DFT results

amorphous SiO₂ with 4.1 OH/nm², reaction O-H* + SiH3Cl → O-SiH2Cl* + H2, 1.45 nm² cell
functional: rev-vdW-DF2//r2SCAN+rVV10
remark: r2SCAN+rVV10 missed its lab check on barriers; one patch of a glass that a learned potential made; the slab has a lower form
energy barrier with respect to the adsorbed state: 1.19 eV
transition-state energy referenced to the reactants at infinite separation: 0.67 eV